At the rev-vdW-DF2 level, CHCCHCHCHO* dissociation to CHCCHCHCO* + H* at the (110) surface of molybdenum (remark: not checked against measurements) shows a reaction energy with each species adsorbed separately of -0.62 eV.
According to RPBE//rev-vdW-DF2, the surface step CH$_3$N(C)CH$_3$* + O* → CH$_3$N(C)CH$_2$* + OH* on the (0001) face of ruthenium (remark: not checked against measurements) has a reaction energy with each species adsorbed separately of 0.84 eV.
At the rev-vdW-DF2 level, SiF$_3$* dissociation to SiF$_2$* + F* at the (111) surface of rhodium (remark: not checked against measurements) shows a reaction energy with each species adsorbed separately of 1.01 eV.
According to optB88-vdW//r²SCAN+rVV10, the reaction [C4H12NSi]* + Mo(C6H6)2 → [C4H12NSi]Mo(C6H6)* + C6H6 at a full inhibitor layer of bis(dimethylamino)dimethylsilane (bound by SiMe2(NMe2)2 + H* → SiC4H12N* + C2H7N; 2.1 per nm²), less one molecule per cell, on a-SiO$_2$ with a surface OH coverage of 4.1 per nm² (A = 1.45 nm² per cell) (remark: not checked against measurements; a structure isn't fully relaxed; one patch of a glass that a learned potential made; the reference layer relaxed to a lower form; the slab has a lower form) has a reaction energy with the products still adsorbed, referenced to the separated reactants of 1.10 eV and a reaction energy from the separated reactants to the separated products of 1.75 eV.